Tl primary knock-on atom in GaAs strained by −2% | PBEsol Born-Oppenheimer dynamics with relativistic knock-on kinematics | minimum incident electron energy to displace an atom 533 keV
Al primary knock-on atom in GaAs strained by +2.2% | PBEsol Born-Oppenheimer dynamics with relativistic knock-on kinematics | minimum incident electron energy to displace an atom 80.7 keV